Ag (silver), vacancy-assisted diffusion of substitutional copper on silver sites, path: the lowest for long-range travel
functional: DFT-PBEsol
remark: a rival form or path lies close; this method missed its lab check
minimum eigenvalue of ΔPij = Pij(saddle) − ⟨Pij(ground state)⟩, averaged over orientations, P being the elastic dipole tensor (positive for expansion): 0.0 eV
middle principal value of the elastic dipole difference between the transition state and the orientational average of the ground state, positive for expansion: 1.6 eV
maximum eigenvalue of the elastic dipole difference P_saddle − ⟨Pgs⟩, with ⟨ ⟩ the average over orientations (positive = expansive): 5.1 eV

AlI₂(ads) on Mo(321)
functional: RPBE//rev-vdW-DF2
remark: the same calculation in rev-vdW-DF2 missed its lab check; a bond is so stretched that an adsorbate may be little more than its pieces; some starts fell apart, so it may be short-lived
energy of formation from Al(s), HI(g) and H₂(g): -3.71 eV

single O atom on GaN(0001) whose outermost Ga atoms carry OH (75%) and H₂O (25%), coverage 0.95 per nm²
functional: r2SCAN+rVV10
remark: the slab has an unscreened polarization field; the surface is metastable, as it has a lower form; a bond of the surface opens
sum of the net atomic Bader charges over the adsorbate: -0.88 e
adsorbate-induced shift of the vacuum level: 0.14 eV
absolute Hirshfeld spin moment of the adsorbate: 0.00 Bohr magnetons

Al(CH3CH(CH2)CH3)(acac) adsorbed on Al/Sc-terminated Al3Sc(111), acac: acetylacetonate
functional: rev-vdW-DF2
work function shift on adsorption at 1 adsorbate per 2.03 nm²: -0.53 eV
highest harmonic vibrational frequency of the adsorbate: 3065 cm⁻¹

Ir (iridium) (Fm3̄m), phosphorus at a substitutional site
functional: PBEsol + defect scattering theory
remark: spin-orbit coupling would change it
specific residual resistivity (dilute limit): 4.82 μΩ cm per at.%

single F-for-O substitution in an amorphous oxide with cation composition In:Ga:Zn = 3:2:1, at an O site originally bonded to Ga at 1.82 Å, Zn at 1.88 Å, In at 2.14 Å
functional: DD-PBE0
remark: a learned potential made the glass; not checked against measurements; one site in one model
reaction energy for filling the oxygen vacancy with ½F₂ (charge state 0 → +1, Fermi level at the CBM, negative if favorable): -4.19 eV
reaction energy for filling the oxygen vacancy with ½F₂ (charge state +2 → +1, Fermi level at the CBM, negative if favorable): -4.89 eV

gas-phase dissociative ionization e⁻ + Ge(OH)(dmamp) → Ge(OH)⁺ + dmamp + 2 e⁻, dmamp: 1-dimethylamino-2-methyl-2-propoxo
functional: ωB97M-V//ωB97X-D3(BJ)
remark: not checked against measurements
0 K thermochemical limit for the reaction: 11.27 eV

Mg-Sn co-doped wurtzite GaN with 25% Mg and 25% Sn on the cation sites, stress-free, one quasi-random Ga24Mg12Sn12N48 cell, single domain
functional: r2SCAN+rVV10
remark: not checked against measurements
elastic stiffness coefficient c11 (Voigt notation): 278 GPa
elastic stiffness coefficient c12 (Voigt notation): 115 GPa
elastic stiffness coefficient c13 (Voigt notation): 91 GPa
elastic stiffness coefficient c33 (Voigt notation): 284 GPa
elastic stiffness coefficient c44 (Voigt notation): 74 GPa